Calculated properties

Within DD-r2SCANH, sodium yttrium sulfide (NaYS2) [R-3m] is found to have a calculated smallest direct gap of 4.758 eV.
Within HSE06, BiK2Li4Sb [Pmm2] (uniaxially strained by -0.75% along [001]) is found to have a calculated smallest direct gap of 1.101 eV, an energy relative to the unstrained cell of 0.060 meV/atom and a uniaxial stress, positive in tension of -0.092 GPa.
Cd3In2GaP3Se3 [Cm] (at 2 GPa) was studied in GLLB-SC, where its calculated smallest direct gap equals 1.518 eV.
S2Se4Zr3 [R3] was studied in GFN1-xTB (tight binding) (remark: doubtful: it relaxed to a cell whose proportions differ from the given one's by over 8%), where its calculated smallest direct gap equals 0.162 eV.
Within HISS, MgS3Sn [Pnma] is found to have a calculated smallest direct gap of 1.719 eV.
Within DD-RSH-CAM, Ba2O3Sr [Cmcm] (at p = 1.5 GPa) is found to have a calculated smallest direct gap of 5.375 eV.
Within GW (G₀W₀@HSE06), dizinc titanate (Zn2TiO4) [P-3m1] is found to have a calculated smallest direct gap of 5.240 eV. In the lab, Zn2TiO4 (cubic inverse spinel, Fd-3m) shows an optical gap of 3.56 eV (direct Tauc plot, phase assigned within multiphase powder, diffuse reflectance Tauc plot).
CGaNSi [P3m1] was studied in r²SCAN, where its calculated smallest direct gap equals 3.336 eV.